Simulation summary

At the transition-state theory on PBEsol with r²SCAN+rVV10's prefactor level, a single Au atom adsorbed on the Cu(110) surface at a biaxial tensile strain of 1.5% (remark: not checked against measurements; the prefactor is assumed, and may be tenfold off) shows a Γ<sub>ex</sub> per path for adatom exchange with a surface atom at 25 °C of 190000 s⁻¹, a Γ<sub>ex</sub> per path for adatom exchange with a surface atom at 100 °C of 4.6e+06 s⁻¹, a Γ<sub>ex</sub> per path for adatom exchange with a surface atom at 250 °C of 1.7e+08 s⁻¹ and a Γ<sub>ex</sub> per path for adatom exchange with a surface atom at 400 °C of 1.3e+09 s⁻¹.

At the transition-state theory on RPBE with PBEsol's prefactor level, the Cu adatom on pseudomorphic 2 ML Co/Rh(111) (remark: not checked against measurements; the adatom is metastable, as it's lower once it enters or rearranges the surface; the added element's arrangement is assumed; the prefactor is assumed, and may be tenfold off) shows a Γ<sub>ex</sub> per path for adatom exchange with a surface atom at 25 °C of 1.3 s⁻¹, a Γ<sub>ex</sub> per path for adatom exchange with a surface atom at 100 °C of 380 s⁻¹, a Γ<sub>ex</sub> per path for adatom exchange with a surface atom at 250 °C of 240000 s⁻¹ and a Γ<sub>ex</sub> per path for adatom exchange with a surface atom at 400 °C of 8.8e+06 s⁻¹.

According to transition-state theory on PBEsol with r²SCAN+rVV10's prefactor, a single Zr adatom on Al(100) (remark: the same calculation in r2SCAN+rVV10 missed its lab check on barriers; the prefactor is assumed, and may be tenfold off) has a Γ<sub>ex</sub> per path for adatom exchange with a surface atom at 25 °C of 1.8e+09 s⁻¹, a Γ<sub>ex</sub> per path for adatom exchange with a surface atom at 100 °C of 8.2e+09 s⁻¹, a Γ<sub>ex</sub> per path for adatom exchange with a surface atom at 250 °C of 4.6e+10 s⁻¹ and a Γ<sub>ex</sub> per path for adatom exchange with a surface atom at 400 °C of 1.2e+11 s⁻¹.

At the transition-state theory on r²SCAN+rVV10 level, an isolated Ni adatom on 2 ML of pseudomorphic Ni on Ru(0001) (remark: not checked against measurements; a lower route may have been missed; it's partly embedded in the top layer; the added element's arrangement is assumed; the prefactor is assumed, and may be tenfold off; only a scale, as the barrier is under 3 kT) shows a Γ<sub>ex</sub> per path for adatom exchange with a surface atom at 250 °C of 6.5e+11 s⁻¹ and a Γ<sub>ex</sub> per path for adatom exchange with a surface atom at 400 °C of 1.6e+12 s⁻¹.

According to transition-state theory on PBEsol with r²SCAN+rVV10's prefactor, a single W adatom on a bilayer of Ag adopting the in-plane lattice of W(110) (remark: not checked against measurements; the adatom is metastable, as it's lower once it enters or rearranges the surface; the added element's arrangement is assumed; the prefactor is assumed, and may be tenfold off) has a Γ<sub>ex</sub> per path for adatom exchange with a surface atom at 25 °C of 0.25 s⁻¹, a Γ<sub>ex</sub> per path for adatom exchange with a surface atom at 100 °C of 97 s⁻¹, a Γ<sub>ex</sub> per path for adatom exchange with a surface atom at 250 °C of 87000 s⁻¹ and a Γ<sub>ex</sub> per path for adatom exchange with a surface atom at 400 °C of 3.7e+06 s⁻¹.

According to transition-state theory on r²SCAN+rVV10, Ir/Mg(0001) (single adatom) (remark: this method missed its lab check on barriers; the adatom is metastable, as it's lower once it enters or rearranges the surface; the prefactor is assumed, and may be tenfold off; only a scale, as the barrier is under 3 kT) has a Γ<sub>ex</sub> per path for adatom exchange with a surface atom at 250 °C of 1.3e+12 s⁻¹ and a Γ<sub>ex</sub> per path for adatom exchange with a surface atom at 400 °C of 2.6e+12 s⁻¹.

According to transition-state theory on r²SCAN+rVV10, the W monomer on Ta(110) with a quarter of the first-layer atoms replaced by Ag (remark: not checked against measurements; the added element's arrangement is assumed; the prefactor is assumed, and may be tenfold off) has a Γ<sub>ex</sub> per path for adatom exchange with a surface atom at 25 °C of 3.8 s⁻¹, a Γ<sub>ex</sub> per path for adatom exchange with a surface atom at 100 °C of 940 s⁻¹, a Γ<sub>ex</sub> per path for adatom exchange with a surface atom at 250 °C of 500000 s⁻¹ and a Γ<sub>ex</sub> per path for adatom exchange with a surface atom at 400 °C of 1.6e+07 s⁻¹.

At the transition-state theory on PBEsol level, the Co monomer on Mo(110) with a quarter of the first-layer atoms replaced by Cr (remark: not checked against measurements; the program warned about an electronic state; functionals disagree on its spin; the added element's arrangement is assumed; the prefactor is assumed, and may be tenfold off) shows a Γ<sub>ex</sub> per path for adatom exchange with a surface atom at 25 °C of 5.1e-07 s⁻¹, a Γ<sub>ex</sub> per path for adatom exchange with a surface atom at 100 °C of 0.0029 s⁻¹, a Γ<sub>ex</sub> per path for adatom exchange with a surface atom at 250 °C of 53 s⁻¹ and a Γ<sub>ex</sub> per path for adatom exchange with a surface atom at 400 °C of 12000 s⁻¹.

At the transition-state theory on r²SCAN+rVV10 level, Ta/Au(111) (single adatom) (remark: this method missed its lab check on barriers; the adatom is metastable, as it's lower once it enters or rearranges the surface; the prefactor is assumed, and may be tenfold off) shows a Γ<sub>ex</sub> per path for adatom exchange with a surface atom at 25 °C of 8.9e+10 s⁻¹ and a Γ<sub>ex</sub> per path for adatom exchange with a surface atom at 100 °C of 2.6e+11 s⁻¹.

According to transition-state theory on PBEsol with r²SCAN+rVV10's prefactor, In/Ag(100) (single adatom) (remark: the same calculation in r2SCAN+rVV10 missed its lab check on barriers; the prefactor is assumed, and may be tenfold off) has a Γ<sub>ex</sub> per path for adatom exchange with a surface atom at 25 °C of 45 s⁻¹, a Γ<sub>ex</sub> per path for adatom exchange with a surface atom at 100 °C of 6300 s⁻¹, a Γ<sub>ex</sub> per path for adatom exchange with a surface atom at 250 °C of 1.8e+06 s⁻¹ and a Γ<sub>ex</sub> per path for adatom exchange with a surface atom at 400 °C of 4.1e+07 s⁻¹.

At the transition-state theory on RPBE level, Co/Ni(100) (single adatom) (remark: the same calculation in r2SCAN+rVV10 missed its lab check on barriers; the prefactor is assumed, and may be tenfold off) shows a Γ<sub>ex</sub> per path for adatom exchange with a surface atom at 25 °C of 0.00013 s⁻¹, a Γ<sub>ex</sub> per path for adatom exchange with a surface atom at 100 °C of 0.27 s⁻¹, a Γ<sub>ex</sub> per path for adatom exchange with a surface atom at 250 °C of 1700 s⁻¹ and a Γ<sub>ex</sub> per path for adatom exchange with a surface atom at 400 °C of 210000 s⁻¹.

At the transition-state theory on RPBE with PBEsol's prefactor level, Sb/Pd(100) (single adatom) (remark: the same calculation in r2SCAN+rVV10 missed its lab check on barriers; the program warned about an electronic state; the slab's magnetism may be an artefact; the prefactor is assumed, and may be tenfold off) shows a Γ<sub>ex</sub> per path for adatom exchange with a surface atom at 25 °C of 0.046 s⁻¹, a Γ<sub>ex</sub> per path for adatom exchange with a surface atom at 100 °C of 28 s⁻¹, a Γ<sub>ex</sub> per path for adatom exchange with a surface atom at 250 °C of 41000 s⁻¹ and a Γ<sub>ex</sub> per path for adatom exchange with a surface atom at 400 °C of 2.3e+06 s⁻¹.